According to PBEsol, intermetallic HfIr2Cu (#123) has a lowest zone-center optical phonon frequency (negative if imaginary) of 116.9 cm-1.
At the PBEsol level, Mn2Co3Al (Cmmm) (+2.25% biaxial strain in the (100) plane, other dimensions held) shows a lowest zone-center optical phonon frequency (negative if imaginary) of 142.4 cm-1.
According to PBEsol, magnesium indium tin arsenide (MgIn2SnAs4) (#121) (external pressure of 2 GPa) has a lowest zone-center optical phonon frequency (negative if imaginary) of 46.97 cm-1.
At the PBEsol level, pyrite-type PtSb2 shows a lowest zone-center optical phonon frequency (negative if imaginary) of 74.02 cm-1.
According to r2SCAN+D3(BJ), Li2H6PtO6 (#147) (-2.25% (0001) biaxial strain, out-of-plane dimension fixed) has a lowest zone-center optical phonon frequency (negative if imaginary) of 200.9 cm-1.
At the r2SCAN level, K3Bi3Te2SSe3 (#8) shows a lowest zone-center optical phonon frequency (negative if imaginary) of 35.86 cm-1.
At the r2SCAN level, Sn5GeSi3C3 (Cm) (+1% biaxial strain in the (010) plane) shows a lowest zone-center optical phonon frequency (negative if imaginary) of 74.43 cm-1.
At the r2SCAN level, In2SnBr2I2 (#12) shows a lowest zone-center optical phonon frequency (negative if imaginary) of -28.23 cm-1, an average electronic part of the relative permittivity of 6.446 and a directionally averaged long-wavelength refractive index of 2.539.
At the PET-OMAD-S (machine-learned potential) level, Ba2PI (#160) shows a lowest zone-center optical phonon frequency (negative if imaginary) of 49.43 cm-1, a Tr(κ_L)/3 at room temperature of 0.965 W m-1 K-1, a 300 K lattice thermal conductivity (LTC) transverse to the c axis of 1.158 W m-1 K-1, a c-axis κ_lat at room temperature of 0.577 W m-1 K-1 and an isotropic average of the lattice thermal conductivity tensor at room temperature in the absence of isotopic disorder of 0.966 W m-1 K-1.
According to PET-OMat-S (machine-learned potential), intermetallic ZrPt (#51) has a lowest zone-center optical phonon frequency (negative if imaginary) of 64.62 cm-1.
According to EAM (force field), intermetallic ZrAuCuAl (#216) (lattice parameters set to ZrNiCuAl values) has a lowest zone-center optical phonon frequency (negative if imaginary) of 147.6 cm-1.
According to PBEsol, SrCu2SiS4 (I-42m) (+2.4% biaxial strain in the (001) plane) has a lowest zone-center optical phonon frequency (negative if imaginary) of 45.26 cm-1.
According to PBEsol, intermetallic Cs3KAu4 (#221) has a lowest zone-center optical phonon frequency (negative if imaginary) of 12.35 cm-1, an average electronic part of the relative permittivity of 4.245, a directionally averaged long-wavelength refractive index of 2.060 and a refractive index difference n_e − n_o of 0.000.
At the r2SCAN level, vanadium molybdenum oxide (V2MoO8) (#35) ((001)-plane biaxial strain: +1%) shows a lowest zone-center optical phonon frequency (negative if imaginary) of -161.6 cm-1, an average electronic part of the relative permittivity of 5.863 and a directionally averaged long-wavelength refractive index of 2.421.
At the PBEsol level, barium selenide (BaSe2) (#139) shows a lowest zone-center optical phonon frequency (negative if imaginary) of 49.37 cm-1.
According to r2SCAN, CGe2Si5 (#156) has a lowest zone-center optical phonon frequency (negative if imaginary) of 78.04 cm-1.
According to rVV10, Sn4S7Se (Cm) has a lowest zone-center optical phonon frequency (negative if imaginary) of 26.43 cm-1.
According to WC, CuIn2AsSe2 (#119) has a lowest zone-center optical phonon frequency (negative if imaginary) of 38.98 cm-1.
At the PET-MAD-S 1.6 (machine-learned potential) level, SnGe12Si3 (#156) ((0001)-plane biaxial strain: +3%) shows a lowest zone-center optical phonon frequency (negative if imaginary) of 30.10 cm-1.
According to HSE06, intermetallic CaCu4Cd (#216) has a lowest zone-center optical phonon frequency (negative if imaginary) of 90.06 cm-1.
At the PBEsol level, strontium gold arsenide (Sr2AuAs) (#166) shows a lowest zone-center optical phonon frequency (negative if imaginary) of 62.56 cm-1.
According to HSE06, cerium iron silicide (CeFe2Si2) (#139) has a lowest zone-center optical phonon frequency (negative if imaginary) of 131.8 cm-1.
At the EAM (force field) level, W5MoAl2 (P-4m2) shows a lowest zone-center optical phonon frequency (negative if imaginary) of 124.5 cm-1.
According to PBEsol, PbGe8Si3 (#156) (under +2.25% shear between [1-100] and [11-20]) has a lowest zone-center optical phonon frequency (negative if imaginary) of 29.69 cm-1.